Simulation summary

1. Bi4Se3O4 in Amm2, No. 38: r2SCAN E_f -0.90 eV atom⁻¹
2. double perovskite NaLa2TaO6, under +1.5% shear between [010] and [100]: PBEsol strain energy 0.521 meV atom⁻¹, τ_shear 0.812 GPa
3. CuBiW2O8 in P1: r2SCAN static εr 43.5
4. Au4Pd3 intermetallic in I4/mmm, No. 139: PBEsol volume per atom 15.9 Å³ per atom
5. NaRhSSe in R3m, No. 160: LDA volume per atom 18.4 Å³ per atom
6. Cs2Hg3Zr2S8 (cesium mercury zirconium sulfide) in P-1, No. 2: PBEsol (remark: without LO-TO splitting) highest phonon wavenumber at q = 0 (without LO–TO splitting) 386 1/cm
7. TaW5 intermetallic in P-1, No. 2: r2SCAN volume per atom 16.2 Å³ per atom
8. ordered ScIn0.5Ga0.5O3 in P-3m1, No. 164: r2SCAN E_f -2.73 eV atom⁻¹
9. Pt8AgAu intermetallic in P2/m, No. 10: HSE06 electronic DOS in a window of about ±0.2 eV centered on the Fermi energy 0.844 states/eV per atom
10. Zr6Ta3IrRh2 intermetallic in Cmmm, No. 65: PET-MAD-S 1.6 (machine-learned potential) E_f -0.39 eV atom⁻¹
11. TiGeO4 in P2/c, No. 13: r2SCAN calculated E_gap 2.75 eV
12. TiPtCuAl intermetallic in F-43m, No. 216: r2SCAN+rVV10 E_f -0.77 eV atom⁻¹